amorphous In-Zn oxide (In:Zn = 1:5), Zn atom (bonded to 4 O at 1.94 to 2.05 Å), defect-free, quenched sample 4 | r²SCAN with semicore states (remark: such values missed their lab check; a learned potential made the glass) | quadrupole coupling C_Q of ⁶⁷Zn 15.7 MHz
amorphous In-Ga-Zn-O (In:Ga:Zn = 3:2:1), Zn atom (bonded to 4 O at 1.89 to 2.21 Å), defect-free, quenched sample 3 | r²SCAN with semicore states (remark: such values missed their lab check; a learned potential made the glass) | quadrupole coupling C_Q of ⁶⁷Zn 46.6 MHz
a-GaZnO (Ga:Zn = 1:1), Zn atom (bonded to 4 O; 3.60 Å from the defect) at an O vacancy (charge 0; the missing O was bonded to 2 Ga and 1 Zn; nearest metals Ga at 1.5 Å, Ga at 1.7 Å, Ga at 3.5 Å, Ga at 3.6 Å and Zn at 3.6 Å) | LAK on r²SCAN geometries (remark: such values missed their lab check; a learned potential made the glass; includes a lasting rearrangement of the glass; the sign means little, as η is near 1) | quadrupole coupling C_Q of ⁶⁷Zn -15.0 MHz
amorphous In-Zn oxide (In:Zn = 1:2), Zn atom (bonded to 4 O; to 5 O without the defect; 2.11 Å from the defect) at an O vacancy with one H 2.5 Å away (charge -1; as H on metal; the missing O was bonded to 1 In and 3 Zn; the metals nearest to the vacant site are In at 1.6 Å, Zn at 1.8 Å, Zn at 1.8 Å, Zn at 2.1 Å and In at 3.4 Å) | LAK on r²SCAN geometries (remark: such values missed their lab check; a learned potential made the glass; it may ionize in a larger cell; metals trap two of the electrons, and in HSE06 such forms are almost never as stable as charge +1) | quadrupole coupling C_Q of ⁶⁷Zn -9.7 MHz
amorphous In-Ga-Zn-O (In:Ga:Zn = 1:1:4), Zn atom (bonded to 4 O; 3.91 Å from the defect) at an O vacancy (charge 0; the missing O was bonded to 4 Zn; nearest metals Zn at 1.6 Å, Zn at 1.7 Å, Zn at 1.8 Å, Zn at 1.8 Å and Ga at 3.5 Å) | HSE06 on r²SCAN geometries (remark: such values missed their lab check; a learned potential made the glass) | quadrupole coupling C_Q of ⁶⁷Zn 12.3 MHz
a-GaZnO (Ga:Zn = 5:1), Zn atom (bonded to 4 O and 1 H; to 4 O without the defect; 1.72 Å from the defect) at an O vacancy with one H 2.4 Å away (charge -1; as H on metal; the missing O was bonded to 3 Ga; the metals nearest to the vacant site are Ga at 1.5 Å, Ga at 1.7 Å, Ga at 2.1 Å, Ga at 3.1 Å and Zn at 3.4 Å) | HSE06 on r²SCAN geometries (remark: such values missed their lab check; a learned potential made the glass; metals trap two of the electrons) | quadrupole coupling C_Q of ⁶⁷Zn 17.6 MHz
amorphous Ga-Zn oxide (Ga:Zn = 1:2), Zn atom (bonded to 4 O; 2.60 Å from the defect) at interstitial H (charge -1; as a hydroxyl; nearest metals Zn at 2.4 Å, Ga at 2.6 Å, Zn at 2.6 Å, Ga at 2.6 Å and Zn at 3.0 Å) | HSE06 on r²SCAN geometries (remark: such values missed their lab check; a learned potential made the glass; metals trap two of the electrons, and in HSE06 such forms are almost never as stable as charge +1; the sign means little, as η is near 1) | quadrupole coupling C_Q of ⁶⁷Zn -10.5 MHz
amorphous In-Ga-Zn-O (In:Ga:Zn = 2:1:3), Zn atom (bonded to 4 O; 3.90 Å from the defect) at interstitial H (charge -1; as H on metal; nearest metals Ga at 1.6 Å, In at 1.9 Å, Zn at 2.7 Å, Zn at 3.0 Å and Ga at 3.2 Å) | r2SCAN (remark: such values missed their lab check; a learned potential made the glass; usually not the lowest form at this charge) | quadrupole coupling C_Q of ⁶⁷Zn -19.9 MHz | field-gradient asymmetry η 0.21
amorphous In-Zn oxide (In:Zn = 1:1), Zn atom (neighbours O at 1.90, 1.94, 2.03 and 2.18 Å; nearest metal In at 2.77 Å; 2.93 Å from the defect) at interstitial H (charge +1; as a hydroxyl; nearest metals Zn at 2.5 Å, Zn at 2.5 Å, Zn at 2.5 Å, In at 2.7 Å and In at 2.8 Å) | LAK on r²SCAN geometries (remark: such values missed their lab check; a learned potential made the glass; includes a lasting rearrangement of the glass) | quadrupole coupling C_Q of ⁶⁷Zn 32.9 MHz | field-gradient asymmetry η 0.68
a-InZnO (In:Zn = 2:1), Zn atom (neighbours O at 1.90, 1.90 and 1.96 Å; nearest metal Zn at 2.95 Å; 2.38 Å from the defect) at an O vacancy (charge +2; the missing O was bonded to 2 In and 1 Zn; nearest metals In at 2.1 Å, Zn at 2.4 Å, In at 3.0 Å, Zn at 3.0 Å and In at 3.2 Å) | r2SCAN (remark: such values missed their lab check; a learned potential made the glass; includes a lasting rearrangement of the glass) | quadrupole coupling C_Q of ⁶⁷Zn 47.4 MHz | field-gradient asymmetry η 0.52
a-InZnO (In:Zn = 1:3), Zn atom (bonded to 4 O; 3.91 Å from the defect) at interstitial H (charge -1; as a hydroxyl; nearest metals In at 2.5 Å, Zn at 2.5 Å, Zn at 2.6 Å, Zn at 2.6 Å and Zn at 2.7 Å) | HSE06 on r²SCAN geometries (remark: such values missed their lab check; a learned potential made the glass; it may ionize in a larger cell; metals trap two of the electrons, and in HSE06 such forms are almost never as stable as charge +1; includes a lasting rearrangement of the glass; the sign means little, as η is near 1) | quadrupole coupling C_Q of ⁶⁷Zn -23.3 MHz
amorphous In-Ga-Zn-O (In:Ga:Zn = 5:1:6), Zn atom (bonded to 4 O; 2.24 Å from the defect) at an O vacancy with one H 2.7 Å away (charge -1; as H on metal; the missing O was bonded to 1 In and 3 Zn; the metals nearest to the vacant site are Zn at 1.6 Å, Zn at 1.8 Å, In at 2.0 Å, Zn at 2.2 Å and Zn at 3.1 Å) | HSE06 on r²SCAN geometries (remark: such values missed their lab check; a learned potential made the glass; it may ionize in a larger cell; metals trap two of the electrons, and in HSE06 such forms are almost never as stable as charge +1) | quadrupole coupling C_Q of ⁶⁷Zn -29.6 MHz
amorphous In-Ga-Zn-O (In:Ga:Zn = 1:4:1), Zn atom (bonded to 4 O; 2.48 Å from the defect) at interstitial H (charge +1; as a hydroxyl; nearest metals Ga at 2.4 Å, Zn at 2.5 Å, Ga at 3.1 Å, Ga at 3.2 Å and Ga at 3.3 Å) | HSE06 on r²SCAN geometries (remark: such values missed their lab check; a learned potential made the glass; includes a lasting rearrangement of the glass) | quadrupole coupling C_Q of ⁶⁷Zn -21.1 MHz
amorphous In-Ga-Zn-O (In:Ga:Zn = 1:3:6), Zn atom (bonded to 4 O; to 5 O without the defect; 2.59 Å from the defect) at an O vacancy holding one H (charge -1; as H on metal; the missing O was bonded to 1 Ga and 3 Zn; nearest metals Ga at 1.8 Å, Zn at 2.0 Å, Zn at 2.0 Å, Zn at 2.6 Å and In at 3.3 Å) | r2SCAN (remark: such values missed their lab check; a learned potential made the glass; it may ionize in a larger cell; metals trap two of the electrons, and in HSE06 such forms are almost never as stable as charge +1) | quadrupole coupling C_Q of ⁶⁷Zn 16.7 MHz | field-gradient asymmetry η 0.11
a-GaZnO (Ga:Zn = 2:1), Zn atom (bonded to 4 O; 2.54 Å from the defect) at interstitial H (charge +1; as a hydroxyl; nearest metals Zn at 2.4 Å, Zn at 2.5 Å, Ga at 2.6 Å, Zn at 2.7 Å and Ga at 3.0 Å) | r2SCAN (remark: such values missed their lab check; a learned potential made the glass; includes a lasting rearrangement of the glass) | quadrupole coupling C_Q of ⁶⁷Zn 16.1 MHz | field-gradient asymmetry η 0.59
amorphous In-Ga-Zn-O (In:Ga:Zn = 2:1:2), Zn atom (bonded to 4 O at 1.93 to 2.00 Å), defect-free, quenched sample 6 | LAK on r²SCAN geometries (remark: such values missed their lab check; a learned potential made the glass) | quadrupole coupling C_Q of ⁶⁷Zn 11.0 MHz
amorphous In-Ga-Zn-O (In:Ga:Zn = 3:1:2), Zn atom (bonded to 5 O; 3.85 Å from the defect) at an O vacancy (charge 0; the missing O was bonded to 2 In, 1 Ga and 1 Zn; nearest metals In at 1.7 Å, Ga at 1.8 Å, In at 2.7 Å, Zn at 2.7 Å and Ga at 3.6 Å) | HSE06 on r²SCAN geometries (remark: such values missed their lab check; a learned potential made the glass; the sign means little, as η is near 1) | quadrupole coupling C_Q of ⁶⁷Zn -16.4 MHz
a-GaZnO (Ga:Zn = 1:5), Zn atom (bonded to 4 O; 3.69 Å from the defect) at interstitial H (charge +1; as a hydroxyl; nearest metals Zn at 2.4 Å, Zn at 2.5 Å, Zn at 2.6 Å, Zn at 2.6 Å and Ga at 2.8 Å) | LAK on r²SCAN geometries (remark: such values missed their lab check; a learned potential made the glass) | quadrupole coupling C_Q of ⁶⁷Zn 17.1 MHz
amorphous In-Ga-Zn oxide (In:Ga:Zn = 3:1:1), Zn atom (bonded to 4 O at 1.96 to 2.16 Å), defect-free, quenched sample 7 | LAK on r²SCAN geometries (remark: such values missed their lab check; a learned potential made the glass) | quadrupole coupling C_Q of ⁶⁷Zn 14.7 MHz
glassy InGaZnO<sub>4</sub>, Zn atom (bonded to 4 O; 1.87 Å from the defect) at an O vacancy (charge +2; the missing O was bonded to 1 In, 1 Ga and 2 Zn; nearest metals Zn at 1.9 Å, Ga at 2.0 Å, Zn at 2.4 Å, In at 2.5 Å and Ga at 3.2 Å) | r2SCAN (remark: such values missed their lab check; a learned potential made the glass) | quadrupole coupling C_Q of ⁶⁷Zn 20.6 MHz | field-gradient asymmetry η 0.57